DFT results

clean TiN(100) surface, bis(tert-butylimido)bis(dimethylamido)molybdenum adsorbed on a full inhibitor layer of pyridine (bound by pyridine → C5H4N* + ½ H2; 4.5 per nm²), 1.78 nm² surface unit cell by optB88-vdW//r2SCAN+rVV10 (remark: not checked against measurements) => adsorption energy of the intact molecule, negative when bound -0.96 eV
the reaction CH3OH* → CH2OH* + H* on Si-terminated NiSi2(111) by optB88-vdW//rev-vdW-DF2 (remark: not checked against measurements) => reaction energy with each species adsorbed separately -0.20 eV
the reaction cyclo[CCHCHCHCH]* → CHCHCHCHC* on Ru(0001) by rev-vdW-DF2 (remark: this method missed its lab check) => activation energy (E_a) relative to the adsorbed reactant state 0.58 eV
reaction [Ti(OH)4(H2O)2] + C3H7NO3 ⇌ [Ti(C3H6NO3)(OH)3(H2O)] + 2 H2O in aqueous solution, ligand, in any protonation state: L-serinate by ωB97M-V/C-PCM//B3LYP-D4 with no outer waters (remark: not checked against measurements, and ωB97M-V/SMD's mean absolute error on binding constants is 8.1 log units) => base-10 logarithm of the equilibrium constant at 25 °C 10.9